Calculated properties

## baddeleyite (zirconium dioxide), substitutional nickel on the zirconium site (NiZr), charge +1, spin 1/2, about C1 symmetry, nucleus: O with 1 Ni at 1.85 Å and 2 Zr at 2.10 to 2.17 Å, 2.56 Å from the atom with the most spin
HSE06 hybrid DFT results
remark: a lower, rearranged state exists
net p spin on the atom (in its PAW sphere): 0.034 electrons